ωB97M-V/SMD//B3LYP-D4 with 12 explicit outer waters run on aqueous ligand substitution [TiF₅(H₂O)]⁻ + F⁻ → [TiF₆]²⁻ + H₂O (remark: this method missed its lab check; the method's mean absolute error on like measurements is 1.8 log units) finished: log10 of the binding constant at 25 °C = 2.2, standard Gibbs energy of reaction at 25 °C = -12.4 kJ/mol
r2SCAN-D4/SMD//B3LYP-D4 with 12 explicit outer waters run on aqueous ligand substitution [AgI₂(H₂O)]⁻ + I⁻ → [AgI₃]²⁻ + H₂O (remark: the same calculation in ωB97M-V/SMD missed its lab check; the method's mean absolute error on like measurements is 1.9 log units) finished: log10 of the binding constant at 25 °C = -0.4
PBE0-D3(BJ)/SMD//B3LYP-D4 with 12 explicit outer waters run on reaction [Co(H₂O)₆]³⁺ + C₂H₇NO ⇌ [Co(C₂H₇NO)(H₂O)₄]³⁺ + 2 H₂O in aqueous solution, ligand, in any protonation state: ethanolamine (remark: the same calculation in ωB97M-V/SMD missed its lab check; the method's mean absolute error on like measurements is 2.2 log units) finished: log10 of the binding constant at 25 °C = 12.6
ωB97M-V/SMD//B3LYP-D4 with 12 explicit outer waters run on aqueous-phase reaction of [Cu(H₂O)₄]⁺ with CH₃O₃S⁻ giving [Cu(CH₃O₃S)(H₂O)₃] + H₂O, ligand, in any protonation state: methanesulfonate (remark: this method missed its lab check; the method's mean absolute error on like measurements is 1.8 log units) finished: log10 of the binding constant at 25 °C = 0.0, standard Gibbs energy of reaction at 25 °C = -0.1 kJ/mol
PBE0-D3(BJ)/SMD//B3LYP-D4 with 12 explicit outer waters run on aqueous equilibrium [Bi(NH3)3(H2O)3]³⁺ + NH3 + H2O ⇌ [Bi(NH3)4(H2O)4]³⁺ (remark: the same calculation in ωB97M-V/SMD missed its lab check; the method's mean absolute error on like measurements is 2.2 log units) finished: log10 of the binding constant at 25 °C = 5.0
ωB97M-V/C-PCM//B3LYP-D4 with no outer waters run on reaction [Fe(H₂O)₆]³⁺ + CH₂N₅⁻ ⇌ [Fe(CH₃N₅)(OH)(H₂O)₄]²⁺ + H₂O in aqueous solution, ligand, in any protonation state: 5-aminotetrazolate (remark: the same calculation in ωB97M-V/SMD missed its lab check) finished: log10 of the binding constant at 25 °C = 26.7
PBE0-D3(BJ)/SMD//B3LYP-D4 with no outer waters run on the aqueous equilibrium [In(C2H7NO)(H2O)4]³⁺ + C2H7NO ⇌ [In(C2H7NO)2(H2O)2]³⁺ + 2 H2O, ligand, in any protonation state: ethanolamine (remark: the same calculation in ωB97M-V/SMD missed its lab check; the method's mean absolute error on like measurements is 8.8 log units) finished: log10 of the binding constant at 25 °C = 8.8
ωB97M-V/SMD//B3LYP-D4 with no outer waters run on [Ru(NH₃)₂(H₂O)₄]³⁺(aq) + NH₃(aq) ⇌ [Ru(NH₃)₃(H₂O)₃]³⁺(aq) + H₂O (remark: this method missed its lab check; the method's mean absolute error on like measurements is 8.1 log units) finished: log10 of the binding constant at 25 °C = 9.8, standard Gibbs energy of reaction at 25 °C = -55.9 kJ/mol
ωB97M-V/SMD//B3LYP-D4 with 12 explicit outer waters run on the aqueous equilibrium [CoCl4(H2O)2]⁻ + Cl⁻ ⇌ [CoCl5(H2O)]²⁻ + H2O (remark: this method missed its lab check; the method's mean absolute error on like measurements is 1.8 log units; a closed shell was kept, though an open one is lower; a species may have a lower form) finished: log10 of the binding constant at 25 °C = -5.7, standard Gibbs energy of reaction at 25 °C = 32.7 kJ/mol
r2SCAN-D4/SMD//B3LYP-D4 with no outer waters run on reaction [Al(H₂O)₆]³⁺ + C₂H₄NO₂⁻ ⇌ [Al(C₂H₅NO₂)(OH)(H₂O)₄]²⁺ + H₂O in aqueous solution, ligand, in any protonation state: glycinate (remark: the same calculation in ωB97M-V/SMD missed its lab check; the method's mean absolute error on like measurements is 8.8 log units) finished: log10 of the binding constant at 25 °C = 20.2
LC-ωPBE-D3(BJ)/SMD//B3LYP-D4 with no outer waters run on solution-phase equilibrium H₃SiO₄⁻ + [Pb(H₂O)₆]²⁺ ⇌ [Pb(H₃SiO₄)(H₂O)₃]⁺ + 3 H₂O (solvent: water), ligand, in any protonation state: silicate (remark: the same calculation in ωB97M-V/SMD missed its lab check; the method's mean absolute error on like measurements is 8.8 log units) finished: log10 of the binding constant at 25 °C = 13.8
LC-ωPBE-D3(BJ)/SMD//B3LYP-D4 with no outer waters run on the aqueous equilibrium [Y(H2O)8]³⁺ + F⁻ ⇌ [YF(H2O)7]²⁺ + H2O (remark: the same calculation in ωB97M-V/SMD missed its lab check; the method's mean absolute error on like measurements is 8.8 log units) finished: log10 of the binding constant at 25 °C = 17.4
PBE0-D3(BJ)/SMD//B3LYP-D4 with no outer waters run on [In(C₂H₃N₃)(H₂O)₅]³⁺(aq) + C₂H₃N₃(aq) ⇌ [In(C₂H₃N₃)₂(H₂O)₄]³⁺(aq) + H₂O, ligand, in any protonation state: 1,2,4-triazole (remark: the same calculation in ωB97M-V/SMD missed its lab check; the method's mean absolute error on like measurements is 8.8 log units) finished: log10 of the binding constant at 25 °C = 1.7
PBE0-D3(BJ)/SMD//B3LYP-D4 with no outer waters run on reaction [Zn(H₂O)₆]²⁺ + C₄H₄O₅²⁻ ⇌ [Zn(C₄H₄O₅)(H₂O)₅] + H₂O in aqueous solution, ligand, in any protonation state: L-malate (remark: the same calculation in ωB97M-V/SMD missed its lab check; the method's mean absolute error on like measurements is 8.8 log units) finished: log10 of the binding constant at 25 °C = 11.3
r2SCAN-D4/SMD//B3LYP-D4 with 12 explicit outer waters run on aqueous-phase reaction of [Cu(H₂O)₄]⁺ with NO₃⁻ giving [Cu(NO₃)(H₂O)₃] + H₂O, ligand, in any protonation state: nitrate (remark: the same calculation in ωB97M-V/SMD missed its lab check; the method's mean absolute error on like measurements is 1.9 log units) finished: log10 of the binding constant at 25 °C = 1.8
ωB97M-V/SMD//B3LYP-D4 with 12 explicit outer waters run on the aqueous equilibrium [Cr(H2O)6]³⁺ + Cl⁻ ⇌ [CrCl(H2O)5]²⁺ + H2O (remark: this method missed its lab check; the method's mean absolute error on like measurements is 1.8 log units) finished: log10 of the binding constant at 25 °C = -0.4, standard Gibbs energy of reaction at 25 °C = 2.4 kJ/mol